Calculated properties

cubic Ag2O (Pn-3m), (111) surface, 10.9 Å film; DFT (PBEsol); electron affinity χ 4.6 eV
AlGaPSb(11-20) (R3m, no. 160), 4.1 Å slab; DFT (PBE); electron affinity χ 4.1 eV
ScTeCl, Si-for-Sc substitution (Si_Sc) in a sheet, in-plane strain ε_xx = ε_yy = +1%, 14.3% Si; MS2 (remark: doubtful); electron affinity χ 3.9 eV
BiSb3Se6, neutral Se monovacancy (V_Se) (site 1 of 6) in a sheet, simulation box of 20 atoms; r2SCAN meta-GGA; electron affinity χ 4.6 eV
Hg3Zn2SeTe4 (Cm), (010) surface, 6.7 Å film; DFT (PBE); electron affinity χ 4.1 eV
SiGeN2O (P21), (100) surface, 9.7 Å film; DFT (PBE); electron affinity χ 4.1 eV
zinc-blende GaBi (F-43m), (110) surface, 9.0 Å film; RPBE; electron affinity χ 3.8 eV
TiSiO4 (titanium orthosilicate) (Cmmm, no. 65), (100) slab, 9.4 Å slab; DFT (PBE); electron affinity χ 6.8 eV
In2PSb (R3m), (11-20) surface, 8.8 Å film; DFT (PBE); electron affinity χ 3.9 eV
rock-salt lead selenide(001) (Fm-3m, no. 225), 9.2 Å slab; DFT-LDA; electron affinity χ 4.1 eV [expt.: PbSe (Fm-3m): electron affinity 4.2 eV]
In5P4As (I-4m2), (100) surface, 4.2 Å film; revPBE+D3(BJ); electron affinity χ 3.5 eV
InScO3(0001) (R-3, no. 148), 19.4 Å slab; DFT (PBEsol); electron affinity χ 3.4 eV